First-principles data

With r2SCAN+rVV10, we obtain for the reaction Si-C + H2O → Si-OH + H-C of one molecule with one Si-C bond in amorphous SiBCN (hydrogen content 8 at.%, cell composition Si₂₈B₂₄N₅₄C₈H₁₀) (one bond chosen for a low TS, 1.93 Å long, coordination 3 N + 1 C at the attacked Si and 2 B + 2 Si at the leaving C, angles to the bond at that C 95°, 112°, 129°) (remark: the glass is a bond-switching model; this glass's gap and easiest reactions may be those of defects; a higher saddle may lie on the way) a calculated Γ-point band gap of the cell at the transition state of 2.37 eV.
With binary-encounter-Bethe (BEB) theory on Hartree-Fock orbitals with an ωB97M-V threshold, we obtain for gaseous RuH2(CO)2 (name: dicarbonyldihydridoruthenium) (remark: not checked against measurements; Hartree-Fock's electronic state may differ from DFT's) a peak value of the total electron ionisation cross-section Q_ion of 11.6 Å² and an electron kinetic energy at the ionisation cross-section peak (E_peak) of 84 eV.
With B2GP-PLYP-D3(BJ)//ωB97X-D3(BJ), we obtain for OH⁻ formation from TaCl(OH) by gas-phase DEA with loss of neutral TaCl (remark: not checked against measurements; includes a large, rough spin-orbit shift; a ground state's spin is unsure; spin-contaminated) a thermodynamic threshold (T = 0 K) of 3.94 eV.
With ωB97M-V//ωB97X-D3(BJ), we obtain for the gas-phase ion-pair formation e⁻ + GaPhCl2 → GaPhCl⁺ + Cl⁻ + e⁻ (remark: not checked against measurements) a thermodynamic threshold (T = 0 K) of 7.61 eV.
With r2SCAN ΔSCF on r2SCAN+rVV10 geometries, we obtain for a surface Zn atom (bonded to 3 O; 1.7 Å below the adsorbate-free surface's top heavy atom) beside intact adsorbed SiMe3(NHSiMe3) on clean amorphous InGaZnO₄ surface (surface coverage 0.86 nm⁻²) (remark: its lab check passed, but had no case like this; one small patch, and a learned potential made the glass; its calibration, in a metal, may not carry over; a bond of the surface opens) a BE(Zn 2p3/2) relative to E_vac of the surface prior to adsorption (single-line experimental calibration) of 1028.03 eV.
Calculations on an NbOI2-type monolayer of NbOCl2 (in a form that is antipolar, with alternate rows of cells reversed, on the polar form's lattice) with r²SCAN (remark: not checked against measurements) yield a total energy with respect to the polar structure of 0.4 meV per 8-atom cell.
With HSE06, we obtain for the point defect Cu_Hf in baddeleyite-type HfO₂ (remark: this method missed its lab check) a lowest stable charge state q of -3 e.
With CCSD(T)//ωB97X-D3(BJ), we obtain for the electron-impact fragmentation of OsOCl₃ gas into the cation OsCl₃⁺ and the atomic anion O⁻ (remark: not checked against measurements; some of this molecule's thresholds have a large triples correction) a thermodynamic threshold (T = 0 K) of 12.58 eV.
With ωB97M-V//r2SCAN+rVV10, we obtain for the reaction C6H5S* + H2 → PhSH + H* at a full inhibitor layer of benzenethiol (bound by PhSH + OH* → C6H5S* + H2O; 2.7 per nm²) on amorphous Al₂O₃ with 7.2 OH per 100 Å² of surface (1.11 nm² supercell) (remark: r2SCAN+rVV10 missed its lab check on layers' densities and losses; a higher saddle may lie on the way; includes a surface proton's move; one patch of a glass that a learned potential made; other bonds change too; the reference surface relaxed to a lower form; the slab has a lower form) a transition-state energy relative to the adsorbed state of 1.48 eV.
With r2SCAN molecular dynamics, we obtain for a primary Ge recoil in Ge in Fd3̄m (E_PKA = 20.6 eV, one run, T = 0 K, 144 atoms, CN = 4 (Ge), initial velocity along [-1 0.19 0], 47° off the PKA→bonded neighbor vector, impact parameter b = 1.5 Å to Ge 4.5 Å ahead) a number of Ge lattice sites left unoccupied of 1, a number of displaced atoms remaining (interstitial, off-site or antisite) of 1, a like-atom replacement count of 3 and a final PKA displacement of 5.4 Å.
With scalar-relativistic ωB97M-V, we obtain for an isolated pair of neutral Ta and Os atoms (lowest electronic state found, classical scattering by the repulsive part of the potential, by centre-of-mass energy) (remark: not checked against measurements) a σm at 100 eV of 4.97 Å², a σm at 300 eV of 3.46 Å², a σm at 1000 eV of 2.13 Å² and a σm at 3000 eV of 1.27 Å².
With LAK + defect scattering theory, we obtain for off-center Cl on Al's site in ZrAl in Cmcm (remark: not checked against measurements) an isotropic average of the dilute-limit defect resistivity per at.% of 27.1 μΩ cm per at.%.